DFT results

[r2SCAN+D3(BJ)] W3TiS4Te4 (Pm): density = 7.701 g cm⁻³, avg. NN distance r_NN = 2.516 angstrom, lattice parameter a = 6.141 angstrom, unit-cell edge length b = 3.281 angstrom, lattice parameter c = 13.25 angstrom, lattice parameter β (conventional cell) = 91.05 degrees
[MACE-MPA-0 (machine-learned potential)] B3Al2Sb5 (C2): Debye characteristic temperature from elastic data = 288.7 K
[SCAN] Ge6SeTe5 (Cm), -1% biaxial strain in the (001) plane (remark: doubtful): m_h* (harmonic average over directions) = 0.143 m_0
[bond-order (force field)] CdZnTe2 (P3m1, #156), ε_[11-20] = -3%, uniaxial: lowest optical-branch frequency at the BZ center (negative for an imaginary mode) = 60.67 1/cm
[PBE+D3(BJ)] WMoS2Se2 (P3m1, #156), ε_[11-20] = -1%, uniaxial: mean transverse normal strain = 0.171 %
[PET-OMat-S (machine-learned potential)] Ga3In2PAs4 (R3m, #160): bulk modulus B_0 = 55 GPa
[DFT (LDA)] Sn2CGe (P3m1, #156), at 8 GPa: atomic volume = 18.6 Å³ per atom
[r2SCAN+D3(BJ)] MoReS4 (R3m, #160), at 1.5 GPa: mean density of states in a window of roughly ±0.2 eV centred on E_F = 0.636 states/eV per atom
[TPSS] HfWC2 (Fd-3m, #227) (remark: doubtful: it includes the strain energy of another functional's geometry): energy relative to the R-3m ordering = 10.65 meV/atom
[DFT-PBEsol] Mg2CdZnO4 (C2/m, #12), +2% equibiaxial strain in (100): E(ε) − E(0) = 7.269 meV/atom, average in-plane normal stress (+ tensile, − compressive) = 5.373 GPa
[HSE06@PBE] rubidium hexachlorozirconate (Fm-3m, #225), same cell size and shape as Cs2ZrCl6: calculated direct band gap = 5.397 eV
[RPBE] SbNbSe4, two-dimensional structure, +1.5% equibiaxial in-plane strain: mean density of states in a window of roughly ±0.2 eV centred on E_F = 0.206 states/eV per atom